When off-center H on Al's site in RhAl (Pm-3m) is calculated with RPBE (remark: not checked against measurements), the defect formation energy relative to the lowest-energy H site at the Rh-rich limit where a native defect becomes spontaneous is 0.00 eV, the defect formation energy relative to the lowest-energy H site at the Al-rich limit where a native defect becomes spontaneous is 1.46 eV and the formation energy relative to the most stable H site, at the midpoint of the chemical potential range is 0.02 eV.